[r²SCAN] Mg2In3GaO8 (R-3m), -3.6% biaxial strain in the (11-20) plane: lattice strain Δd/d0 of the (11-20) planes = 3.293 %
[HSE] ScGa2AlN4 (R-3m): calculated smallest valence-to-conduction band gap at the same k-point = 3.520 eV
[GGA-PBEsol] MgSc2O (R-3m): direction-averaged ρλ = 19.04 10⁻¹⁶ Ω m², ρ0λ within the basal plane = 16.72 10⁻¹⁶ Ω m², ρ × λ parallel to the c axis = 26.39 10⁻¹⁶ Ω m², Hill-averaged Poisson ratio = 0.276, speed of sound (longitudinal, polycrystalline) = 6.532 km/s, S-wave velocity of the polycrystalline material = 3.631 km/s
[r2SCAN+D3(BJ)-ATM] Rb3Na2I5 (Immm): hole effective mass (harmonic mean over directions) = 1.107 mₑ
[GGA-PBEsol] CrCu5 (Cmmm) (remark: not the ground state): ΔEf = 0.18 eV atom⁻¹
[HSE06+D3(BJ)] AgZnCl3 (Cmc21): mean atomic volume = 23.7 A^3/atom
[GGA-PBEsol] MnAgZnIn (P4mm) (remark: doubtful: it relaxed to a cell whose proportions differ from the given one's by over 8%): mean atomic volume = 15.9 A^3/atom
[GGA-PBEsol] BaNiF6 (R-3m), +2% uniaxial strain along [1-100]: energy difference ΔE with respect to the unstrained lattice = 0.863 meV per atom, uniaxial stress (tension positive) = 0.956 GPa
[GGA-PBEsol] orthorhombic SnS (Pnma), +2% biaxial strain in the (100) plane (remark: doubtful: it relaxed to a cell whose proportions differ from the given one's by over 8%): calculated bandgap = 0.79 eV; vs experiment: unstrained SnS (orthorhombic, Pnma): band gap 1.08 eV (single crystal, 300 K, indirect, optical absorption)
[PET-MAD-S 1.6 (machine-learned potential)] SnSi2 (I41/amd), -0.8% biaxial strain in the (110) plane: energy difference ΔE with respect to the unstrained lattice = 1.019 meV per atom, average in-plane stress (σxx + σyy)/2 (tensile > 0) = -0.848 GPa
[TASK] W4S3Se5 (P3m1): calculated smallest valence-to-conduction band gap at the same k-point = 0.705 eV
[r²SCAN] BeZn4SSe4 (R3m): calculated bandgap = 2.24 eV
[HSE] FeCo2Ni5 (P2/m): net spin moment = 1.40 μB/atom
[GGA-PBEsol] Ag7Cu (Fm-3m), on the lattice of Pt7Cu: electron-phonon interaction constant lambda = 0.109, mean free path of electrons at room temperature = 54.06 nm
[r²SCAN] Ga3BP4 (Amm2): hole effective mass (harmonic mean over directions) = 0.237 mₑ
[DFT-LDA] InAl2PAs2 (Imm2): mean atomic volume = 23.0 A^3/atom
[DFT-LDA] Pb4SnSe2Te3 (R3m) (remark: doubtful: it includes the strain energy of another functional's geometry): ΔEf = -0.37 eV atom⁻¹
[GGA-PBEsol] K2MgSiS4 (I-42m): lowest zone-center optical phonon frequency (negative if imaginary) = 87.34 1/cm, ε∞ (isotropic average) = 4.253, n∞ (orientational average) = 2.062, birefringence (ne − no) = 0.108
[r2SCAN+D3(BJ)] MgLa2N2 (I4/mmm): ΔEf = -1.26 eV atom⁻¹
[DFT-LDA] Ag2InGaBr4I4 (P1) (remark: doubtful: it includes the strain energy of another functional's geometry): enthalpy of mixing ΔH_mix from the P1 end members AgGaBr2I2 and AgInBr2I2 = 0.829 meV per atom
[TASK] InSbNAs (R3m): density of states within about 0.2 eV of the Fermi energy = 0.332 states/eV per atom
[non-SCC DFTB (tight binding)] Si5C3 (R3m), -1% uniaxial strain along [0001] (remark: doubtful: it relaxed to a cell whose proportions differ from the given one's by over 8%; without LO-TO splitting): top zone-centre optical mode = 1051 1/cm
[PET-OMat-S (machine-learned potential)] Y2Ir2Li (Immm): ΔEf = -0.68 eV atom⁻¹
[HISS] HgGaAlS3Se (P1): calculated smallest valence-to-conduction band gap at the same k-point = 3.021 eV
[HSE] CoPtNi2 (F222): mean atomic volume = 12.7 A^3/atom
[DFT-LDA] TiMo3Si2C6 (P3m1) (remark: doubtful: it includes the strain energy of another functional's geometry): ΔEf = 0.24 eV atom⁻¹
[r²SCAN] PbSn (R-3m), -2% uniaxial strain along [1-100]: lowest zone-center optical phonon frequency (negative if imaginary) = 20.25 1/cm
[GGA-PBEsol] NbRu3 (P63/mmc): mean atomic volume = 14.3 A^3/atom
[HSE] AuAgCl6 (P312): me* = 0.97 mₑ
[GGA-PBEsol] SrMg4AsP7 (P1): me* = 0.36 mₑ
[DFT-LDA] CuScSe2 (Pmm2), at 0.5 GPa (remark: without LO-TO splitting): top zone-centre optical mode = 317 1/cm
[r²SCAN] Ba3SrNb2O9 (P-3m1): max. Γ phonon freq. (computed cell) = 830.3 1/cm